Computed values

crystal; space group; case; method; remark; result
fluorite-type PtAl2; Fm-3m; -; r²SCAN+SOC; -; "DOS near EF (about ±0.2 eV) 0.377 states/eV per atom; mean carrier speed at the Fermi energy 9.820 10⁵ m/s"
SnSe; P6_3/mmc; -; revPBE; doubtful; DOS near EF (about ±0.2 eV) 0.139 states/eV per atom
TaTi2PdSi4; Pmmm; -; PBE+SOC; -; DOS near EF (about ±0.2 eV) 0.694 states/eV per atom
FePtNi; P3m1; biaxial ε∥ = +1%, (0001) plane; PW91; -; "DOS near EF (about ±0.2 eV) 0.958 states/eV per atom; mean carrier speed at the Fermi energy 3.688 10⁵ m/s; spin polarisation in the vicinity of the Fermi level -60.27 %; maximum atom-resolved spin moment 2.823 Bohr magnetons; energy relative to the unstrained structure 3.074 meV per atom; mean in-plane stress σ∥ (positive = tensile) 3.792 GPa"
Ga2BiCl; P-6m2; -; GGA-PBE; -; DOS near EF (about ±0.2 eV) 0.288 states/eV per atom
CaIrO3; Cmcm; biaxial ε∥ = +0.5%, (001) plane; RPBE; -; "DOS near EF (about ±0.2 eV) 0.603 states/eV per atom; spin polarisation in the vicinity of the Fermi level -8.25 %; maximum atom-resolved spin moment 0.289 Bohr magnetons"
Ti2TaHfSi4; Pmmm; +2% biaxial strain in the (001) plane; GGA-PBEsol; -; "DOS near EF (about ±0.2 eV) 0.574 states/eV per atom; energy relative to the unstrained structure 6.085 meV per atom; mean in-plane stress σ∥ (positive = tensile) 3.058 GPa"
LuIn2Ga; P4/mmm; +0.8% uniaxial strain along [100]; r²SCAN; -; "DOS near EF (about ±0.2 eV) 0.379 states/eV per atom; mean carrier speed at the Fermi energy 7.711 10⁵ m/s"
NbWMo2S5Se3; -; two-dimensional crystal, both in-plane lattice constants changed by +2%; GGA-PBE; -; "DOS near EF (about ±0.2 eV) 0.290 states/eV per atom; energy relative to the unstrained structure 10.34 meV per atom; mean in-plane stress (σxx + σyy)/2 (negative in compression) 2.683 N/m"
cubic LaFeO3; Pm-3m; at 4 GPa; revPBE; -; "DOS near EF (about ±0.2 eV) 0.459 states/eV per atom; spin polarisation in the vicinity of the Fermi level -54.03 %"
Ag4CuInSn2; Pm; biaxial ε∥ = -2%, (010) plane; GGA-PBEsol; -; "DOS near EF (about ±0.2 eV) 0.317 states/eV per atom; mean in-plane stress σ∥ (positive = tensile) -1.770 GPa"
MnTe; -; sheet, on the lattice of CuTe; LDA (VWN); -; "DOS near EF (about ±0.2 eV) 0.862 states/eV per atom; spin polarisation in the vicinity of the Fermi level 54.05 %; maximum atom-resolved spin moment 1.504 Bohr magnetons"